Computed values

Formula; System; Theory; ⁶⁹Ga quadrupole coupling constant [MHz]; Integrated spin magnetization in the atom's Voronoi volume [electrons]
gallium nitride; defect pair of a substitutional iron impurity at the gallium site and a nitrogen interstitial, charge -1, spin 3/2, about Cs symmetry, nucleus: Ga with 4 N at 1.92 to 1.96 Å, 3.06 Å from the atom with the most spin, mean of 2 alike; DD-PBE0 on HSE06 geometries; -11.2; 0.006